formula & symmetry & system & functional & remark & result \\
\hline
BCo$_{2}$FO$_{3}$ & R$\bar{3}$c & - & HSE06 & not the ground state & bulk elastic modulus 87 GPa \\
AlRu$_{3}$U$_{2}$ & P6$_{3}$/mmc & - & OFR2 & - & electronic density of states near the Fermi level (within about 0.4 eV) 1.583 states/eV per atom \\
InMgRbTe$_{2}$ & Cmme & - & AM05 & - & enthalpy of formation -0.6 eV per atom \\
SiTe & Cmc21 & -0.75% uniaxial strain along [001] & TASK & doubtful & average electron effective mass 0.55 m₀ \\
HgMg$_{3}$S$_{6}$Zn$_{2}$ & Cm & - & PBEsol & - & average electron effective mass 0.20 m₀ \\
ordered Ge$_{0.5}$Si$_{0.5}$O$_{2}$ & P$\bar{4}$2$_{1}$m & - & PBEsol & - & static dielectric constant ε$_{0}$ 12 \\
Ta2S5 & C2/c & - & HSE06 & - & computed band gap 1.0 eV \\
CoCsH$_{6}$Pb & Cm & - & r²SCAN & doubtful & average electron effective mass 1.06 m₀ \\